Computed values

V₃BO (Cmcm) was studied in PBEsol, where its density equals 6.14 g/cm³, its energy above competing phases equals 72 meV/atom and its states at Fermi level equals 0.62 per eV per atom.

Within r²SCAN, Ga₅Ge₂Bi (R3̄m) is found to have a density of 5.73 g/cm³ and an energy above competing phases of 48 meV/atom.

ScFeZn₂O₅ (Pc) was studied in r2SCAN+U, where its density equals 4.97 g/cm³ and its energy above competing phases equals 16 meV/atom.

Sn₂MnHf (Cmmm) was studied in r²SCAN, where its density equals 9.65 g/cm³, its energy above competing phases equals 24 meV/atom, its cohesive energy equals 4.23 eV/atom and its states at Fermi level equals 0.45 per eV per atom.

Within r²SCAN, Ru₈MnTi₃Zr₁₂O₄ (R3̄m) is found to have a density of 8.07 g/cm³, an energy above competing phases of 46 meV/atom, a cohesive energy of 6.50 eV/atom and a states at Fermi level of 0.59 per eV per atom.

NaCuNi3O8 (R-3m) (no spin) was studied in r2SCAN+U, where its density equals 4.16 g/cm³ and its states at Fermi level equals 0.40 per eV per atom.

Within r2SCAN+rVV10, Hf2SnO6 (P21/c) is found to have a density of 9.04 g/cm³, an energy above competing phases of 21 meV/atom and a cohesive energy of 6.98 eV/atom.

Mg₂TiO₆Se (P1̄) (spin-paired calculation) was studied in r2SCAN+rVV10, where its density equals 3.77 g/cm³ and its cohesive energy equals 5.36 eV/atom.